Computed values

With r2SCAN meta-GGA, we obtain for Ag2CdGeS4 [Pna21] a splitting of the top two valence bands of 0.00 eV.
Calculations on ordered Ba0.5Ca0.5SnO3 [Pmn2_1, #31] with r2SCAN meta-GGA yield a splitting of the top two valence bands of 0.00 eV.
With r2SCAN meta-GGA, we obtain for Sr2BiGaO5 [Cmc2_1, #36] a splitting of the top two valence bands of 0.00 eV.
With r2SCAN+rVV10, we obtain for KCaNdCl6 [P-31c, #163] a splitting of the top two valence bands of 0.00 eV.